DFT results

Compound  Symmetry  System  Functional  Calculated energy gap [eV]
HgTiPt₆  P4/mmm, No. 123  -  vdW-DF-cx  0.00
BaSrHg₂Sb₂  P3̄m1, No. 164  2 GPa  GGA-PBEsol  0.00